1. bare Ru(0001), surface Ru atom (bonded to 9 Ru, and to 2 C of the adsorbate; 0.2 Å above the adsorbate-free surface's top heavy atom) beside intact adsorbed CoCp(CO)2, coverage 0.99 per nm²: RPBE ΔSCF on r²SCAN+rVV10 geometries (remark: its lab check passed, but had no case like this; at best metastable, as a reacted form is lower) BE(Ru 3d5/2) relative to the Fermi edge with single-line experimental calibration 279.75 eV, Ru 3d5/2 binding energy shift relative to the substrate peak -0.25 eV